DFT results

filled skutterudite ThRu₄P₁₂ by r²SCAN -> static dielectric constant 37
orthorhombic lead(II) zirconate by HSE -> electronic permittivity 5.29, refractive index 2.30, birefringence 0.047, reflectance below the gap 0.155, electronic polarisability 10.1 Å³ per formula unit [experiment: electronic permittivity = 4.8, refractive index = 2.2 (at 589 nm, greatest principal value)]
Ga1 N1 O1 Zn1 (Pmc2₁), T = 600 K by r²SCAN -> frequency below which heat is carried in 100 nm grains (50%) 103 cm-1, frequency below which heat is carried in 100 nm grains (90%) 225 cm-1
Ca2 O1 Sb2 Sr2 (I4/mmm) by r2SCAN+rVV10 -> rms displacement along one axis at 0 K (Sr) 0.045 Å, rms displacement along one axis at 0 K (Ca) 0.050 Å, rms displacement along one axis at 0 K (Sb) 0.038 Å, rms displacement along one axis at 0 K (O) 0.064 Å
Ba1 Cu2 S2 (I4/mmm) by r2SCAN + SOC (remark: The undoped crystal's own electrons and holes change the coefficient by 10 μV/K or more up to 10¹⁸ per cm³ at 600 K and up to 10¹⁹ at 900 K, and the second set's often at heavier doping and lower temperature too. Those values, of which some even have their sign reversed, hang on the gap, and on giving electrons and holes the same relaxation time. r2SCAN usually makes a gap too narrow. HSE06 gives these bands a gap of 1.45 eV) -> undoped conductivity over relaxation time (600 K) 0.010 ×10¹⁸ per Ω m s, undoped conductivity over relaxation time (900 K) 0.19 ×10¹⁸ per Ω m s
Zn(N₃)₂ (zinc diazide) (C2) by HSE -> electronic permittivity 2.81, refractive index 1.68, birefringence 0.400, reflectance below the gap 0.064, electronic polarisability 8.87 Å³ per formula unit
Mg2 P4 Si1 Sn1 (I4̄), T = 300 K by r²SCAN -> lattice thermal conductivity within one 100 nm grain (a) 7.2 W/(m K), lattice thermal conductivity within one 100 nm grain (b) 7.2 W/(m K), lattice thermal conductivity within one 100 nm grain (c) 6.1 W/(m K)
Al2 Mg1 Se1 Te3 (P1), valence-band holes by r2SCAN + SOC -> Seebeck coefficient at 900 K (doping 1e+18 per cm³) 741 μV/K, Seebeck coefficient at 900 K (doping 1e+19 per cm³) 542 μV/K, Seebeck coefficient at 900 K (doping 1e+20 per cm³) 347 μV/K, Seebeck coefficient at 900 K (doping 1e+21 per cm³) 162 μV/K